Simulation summary

Q: What does transition-state theory on HSE06-D3(BJ)//r²SCAN+rVV10 give for the reaction O-Ru(C5H5)(CO)2* + H2O → O-Ru(OH)(CO)2* + CpH (co-reactant's ligand exchange; following O-H* + RuCpEt(CO)2 → O-Ru(C5H5)(CO)2* + C2H6; the grafted Ru is bonded to one O of the surface) on α-cristobalite SiO₂(101) with single silanols (one OH per surface Si) at 4.9 per nm² (surface cell area 1.63 nm²) (remark: r2SCAN+rVV10 missed its lab check on barriers; the products lie above the transition state)?
A: The log10 of the rate of crossing the barrier in s⁻¹ (from the gas at 1 Torr, per free site, 100 °C) is -14.5, the log10 of the rate of crossing the barrier in s⁻¹ (from the gas at 1 Torr, per free site, 200 °C) is -11.0, the log10 of the rate of crossing the barrier in s⁻¹ (from the gas at 1 Torr, per free site, 300 °C) is -8.7, the log10 of the rate of crossing the barrier in s⁻¹ (from the gas at 1 Torr, per free site, 400 °C) is -7.1, the log10 of the rate constant of crossing the barrier in s⁻¹ (from the adsorbed state, 100 °C) is -11.2 and the log10 of the rate constant of crossing the barrier in s⁻¹ (from the adsorbed state, 200 °C) is -6.1.

Q: What does LDA give for rock salt AlN with Zn on 8.33% of the cation sites and Zr on 8.33% of the cation sites (stress-free, one quasi-random Al40Zn4Zr4N48 cell) (remark: not checked against measurements)?
A: The lattice constant a is 4.099 Å.

Q: What does PBE0-D3(BJ) give for gaseous Mg(acac)2(NMe3) (acac: acetylacetonato)?
A: The Mg-O distance (centre to ligand) is 2.000 Å, the Mg-N distance (centre to ligand) is 2.207 Å, the intrinsic atomic orbital charge on the central Mg is 1.64 e and the Bader charge on the central Mg is 1.76 e.

Task: estimate the PBEsol (partly with r²SCAN force constants) + T-matrix and Boltzmann transport result for a substitutional selenium impurity at the nitrogen site in wurtzite aluminum nitride (direction-averaged, q = -1, n_def = 1e20 cm⁻³, carrier-phonon scattering not included) (remark: the same calculation in r2SCAN missed its lab check on dopants that give free carriers).
Answer: lattice thermal conductivity at 300 K (with only the defect's mass change) 147 W/(m K)

Task: estimate the LAK on r²SCAN geometries result for an O atom (bonded to 1 In, 1 Ga and 2 Zn; 2.79 Å from the defect) at an O vacancy (charge 0; the missing O was bonded to 2 In and 2 Ga; nearest metals In at 1.6 Å, Ga at 2.0 Å, Ga at 2.4 Å, In at 2.6 Å and Zn at 2.9 Å) in InGaZnO₄ with an amorphous structure (remark: such values missed their lab check; a learned potential made the glass).
Answer: quadrupole coupling C_Q of ¹⁷O -2.22 MHz

Task: estimate the r²SCAN+rVV10 result for a vacuum-separated ZrO₂ (-101) slab containing 8 cation layers and constructed from the monoclinic structure (space group P21/c) (adsorbate density 1 HCl/35 Å² on each face) (remark: not checked against measurements).
Answer: change from the bulk in the spacing between cation layers 1 and 2 (counted from the surface, mean of both faces) -5.3 %, change from the bulk in the spacing between cation layers 2 and 3 (counted from the surface, mean of both faces) 3.5 %, change from the bulk in the spacing between cation layers 3 and 4 (counted from the surface, mean of both faces) 0.4 % and change from the bulk in the spacing between cation layers 4 and 5 (counted from the surface, mean of both faces) 0.1 %

Task: estimate the ωB97M-V/C-PCM//B3LYP-D4 result for F⁻-induced Si–Si bond scission in the silicon model cluster Si(SiH₃)(OH)₂–SiH₃ in water (3 added explicit waters, c(etchant) = 1 mol/L, along the associative path) (remark: this method missed its lab check).
Answer: Gibbs energy of the reactant complex relative to the separated reactants (25 °C) 10.8 kJ/mol, Gibbs energy of the first transition state relative to the separated reactants (Si-F forms, 25 °C) 36.6 kJ/mol, Gibbs energy of the first intermediate relative to the separated reactants (adduct, 25 °C) 21.6 kJ/mol, Gibbs energy of the second transition state relative to the separated reactants (Si-Si breaks, 25 °C) 31.2 kJ/mol, Gibbs energy of the second intermediate relative to the separated reactants (with the bond broken and a new group on the center, 25 °C) 11.2 kJ/mol and Gibbs energy of the third transition state relative to the separated reactants (H transfer, 25 °C) 14.0 kJ/mol

Task: estimate the r²SCAN+rVV10 on rescaled rev-vdW-DF2 geometries result for outward diffusion of H at the Al/Ni-terminated NiAl(110) surface (the most weakly bound atom of an adsorbed layer of 10.0 H atoms/nm² (7 per cell), with the others left on the surface, from its most stable site up to 2.15 Å deep to that on the surface) (remark: not checked against measurements).
Answer: overall barrier (without zero-point energy) 0.50 eV

Q: What does optB88-vdW//r²SCAN+rVV10 give for the reaction [C2H3O2]* + MoOCl4 → Cl* + [C2H3O2]MoOCl3* at a full inhibitor layer of acetic acid (bound by AcOH → C2H3O2* + ½ H2; 7.4 per nm²) on bare tungsten(110) (1.48 nm² surface unit cell) (remark: not checked against measurements; from a constrained structure, not a true saddle; its electronic state is in doubt)?
A: The transition-state energy (relative to the separated reactants) is 2.27 eV.

Q: What does r²SCAN+rVV10//rev-vdW-DF2 give for the reaction Ti(CH3CH(CH3)O)2* → Ti(CH3CH(CH3)O)* + CH3CH(CH3)O* on Al-terminated γ-TiAl(110) (remark: this method puts whole depositions too far uphill; the energy of spin polarization is rev-vdW-DF2's; the slab's lower magnetic state isn't used)?
A: The reaction energy (each species adsorbed separately) is 0.90 eV.

Q: What does detailed balance with unit sticking on RPBE//rev-vdW-DF2 give for CH₂CNH on Si-terminated CoSi₂(111) (remark: the same calculation in rev-vdW-DF2 missed its lab check on binding energies)?
A: The log10 of the desorption rate constant in s⁻¹ (200 °C) is 5.1, the log10 of the desorption rate constant in s⁻¹ (300 °C) is 7.4 and the log10 of the desorption rate constant in s⁻¹ (400 °C) is 9.1.

Q: What does HSE06 give for C on Si's site next to interstitial C in diamond cubic Si (Fd-3m) (in its lowest form at each charge) (remark: the spin is unsure; a charge isn't stable at this strain)?
A: The transition level above the valence band top at -2% biaxial strain in the (001) plane in the most favourable orientation (0/-1) is 0.891 eV and the transition level above the valence band top at +2% biaxial strain in the (001) plane in the most favourable orientation (0/-1) is 0.813 eV.